Computed values

Task: estimate the LAK on r2SCAN geometries result for an In atom (bonded to 5 O; 3.72 Å from the defect) at an O vacancy holding one H (charge -1; as H on metal; the missing O was bonded to 1 Ga and 3 Zn; nearest metals Zn at 1.8 Å, Zn at 1.9 Å, Zn at 2.0 Å, Ga at 3.0 Å and In at 3.3 Å) in amorphous InGaZnO4 (remark: such values missed their lab check, which had only other elements; a learned potential made the glass; it may ionize in a larger cell; metals trap two of the electrons, and in HSE06 such forms are almost never as stable as charge +1; the sign means little, as η is near 1).
Answer: ¹¹⁵In NMR quadrupolar coupling parameter C_Q 311 MHz

Task: estimate the HSE06 on r2SCAN geometries result for an In atom (bonded to 6 O; to 4 O without the defect; 2.76 Å from the defect) at interstitial H (charge +1; as a hydroxyl; nearest metals Zn at 2.4 Å, Zn at 2.5 Å, Zn at 2.6 Å, In at 2.8 Å and In at 3.6 Å) in a-InGaZnO (In:Ga:Zn = 4:2:3) (remark: such values missed their lab check, which had only other elements; a learned potential made the glass; includes a lasting rearrangement of the glass).
Answer: ¹¹⁵In NMR quadrupolar coupling parameter C_Q -215 MHz

Task: estimate the DFT (r2SCAN) result for an In atom (bonded to 6 O at 2.09 to 2.32 Å) in a-InGaZnO (In:Ga:Zn = 5:1:6) (defect-free, quenched sample 4) (remark: such values missed their lab check, which had only other elements; a learned potential made the glass; the sign means little, as η is near 1).
Answer: ¹¹⁵In NMR quadrupolar coupling parameter C_Q -91 MHz and EFG asymmetry parameter η 0.98

Q: What does LAK on r2SCAN geometries give for an In atom (bonded to 6 O at 2.10 to 2.29 Å) in amorphous In-Ga-Zn oxide (In:Ga:Zn = 2:2:1) (defect-free, quenched sample 3) (remark: such values missed their lab check, which had only other elements; a learned potential made the glass; the sign means little, as η is near 1)?
A: The ¹¹⁵In NMR quadrupolar coupling parameter C_Q is 147 MHz.

Task: estimate the DFT (r2SCAN) result for an In atom (bonded to 6 O; 2.57 Å from the defect) at interstitial H (charge +1; as a hydroxyl; nearest metals In at 2.5 Å, In at 2.6 Å, In at 2.8 Å, Ga at 3.1 Å and In at 3.1 Å) in a-InGaZnO (In:Ga:Zn = 4:1:1) (remark: such values missed their lab check, which had only other elements; a learned potential made the glass; the sign means little, as η is near 1).
Answer: ¹¹⁵In NMR quadrupolar coupling parameter C_Q 239 MHz and EFG asymmetry parameter η 0.93

Q: What does DFT (r2SCAN) give for an In atom (bonded to 6 O; 2.52 Å from the defect) at interstitial H (charge +1; as a hydroxyl; nearest metals Zn at 2.2 Å, Ga at 2.4 Å, In at 2.5 Å, In at 2.8 Å and In at 2.9 Å) in a-InGaZnO (In:Ga:Zn = 5:1:3) (remark: such values missed their lab check, which had only other elements; a learned potential made the glass)?
A: The ¹¹⁵In NMR quadrupolar coupling parameter C_Q is -140 MHz and the EFG asymmetry parameter η is 0.63.

Task: estimate the LAK on r2SCAN geometries result for an In atom (bonded to 6 O; 2.86 Å from the defect) at interstitial H (charge -1; as a hydroxyl; nearest metals In at 2.6 Å, In at 2.7 Å, In at 2.7 Å, In at 2.8 Å and In at 2.9 Å) in amorphous In2O3 (remark: such values missed their lab check, which had only other elements; a learned potential made the glass; it may ionize in a larger cell; metals trap two of the electrons, and in HSE06 such forms are almost never as stable as charge +1).
Answer: ¹¹⁵In NMR quadrupolar coupling parameter C_Q 281 MHz

Task: estimate the LAK on r2SCAN geometries result for an In atom (bonded to 5 O; 3.76 Å from the defect) at an O vacancy holding one H (charge -1; as H on metal; the missing O was bonded to 2 In and 2 Zn; nearest metals Zn at 1.5 Å, Zn at 2.1 Å, In at 2.5 Å, In at 2.5 Å and In at 2.9 Å) in a-InGaZnO (In:Ga:Zn = 2:1:1) (remark: such values missed their lab check, which had only other elements; a learned potential made the glass; it may ionize in a larger cell; metals trap two of the electrons, and in HSE06 such forms are almost never as stable as charge +1; includes a lasting rearrangement of the glass).
Answer: ¹¹⁵In NMR quadrupolar coupling parameter C_Q 241 MHz